Calculated properties

formula, space group, functional, B0 [GPa]
Ga2AlBAs4, R3m, GGA-PBEsol, 79
Ta₆PdRhPt₄, I4/mmm, GGA-PBEsol, 263
Ba₂Sr₂P₂O, I4/mmm, LDA, 55
CaIn₂Bi₂, P6₃/mmc, PET-OMAD-S (machine-learned potential), 35